Computed values

YScO3 (space group Pnma), O migration by the vacancy mechanism, charge: -2, path: the easiest that leads in all three directions by r2SCAN on a learned potential's paths -> 3D migration barrier 0.61 eV
silver tetrachloroaurate (space group C2/c, No. 15), Sr_Ag defect, at the chemical potentials of the host's decomposition phases by r2SCAN+rVV10 with HSE06 band edges (remark: further charges may be stable) -> defect formation energy at mid-gap 0.64 eV
AgRuO3 (01-12) surface (space group R-3, No. 148), outermost layer O, subsurface Ru by r2SCAN meta-GGA -> magnetic moment within the atomic spheres of the uppermost Ru atoms 0.14 μ_B
Hf2ZrC3 (10-10) surface (space group P-3m1, No. 164), outermost layer C (out of HfC), subsurface Hf (out of HfC) and ZrC by r2SCAN meta-GGA -> E_surf 3.62 J m-2
Mg4Se3S (space group Pmn21), F on S's site by r2SCAN+rVV10 with HSE06 band edges -> zero-phonon transition energy for hole capture by the q = 0 defect 2.93 eV, Franck-Condon shift d_FC for capture of a hole by a center of charge 0 0.92 eV, average phonon energy ⟨ħω⟩ for hole trapping at a defect of charge 0 30 meV, lower bound on the HR factor for hole capture at charge 0 30.6, ΔE_b (classical, nonradiative hole capture, q = 0) 1.09 eV, emission peak energy for radiative hole capture in charge state 0 2.01 eV
BaMg5As4 (space group P-3m1, No. 164), K_Ba defect, Δμ at the growth limit of lowest defect ΔH_f by r2SCAN with HSE06 band edges -> defect formation energy at mid-gap -0.30 eV
(Ga0.9585Co0.0415)2O3 (space group C2/m, No. 12), configurationally random alloy by r2SCAN meta-GGA -> avg. NN spacing (Ga–O) 1.93 angstrom, avg. NN spacing (Co–O) 1.94 angstrom
RbNaZn2P2 (space group P-3m1, No. 164), V_P defect by r2SCAN with HSE06 band edges (remark: further charges may be stable) -> zero-phonon transition energy for hole capture by the q = -1 defect 1.12 eV, Franck-Condon shift d_FC for capture of a hole by a center of charge -1 0.29 eV, emission peak energy for radiative hole capture in charge state -1 0.83 eV, PL band width W(300 K) for hole capture by the -1 state 0.29 eV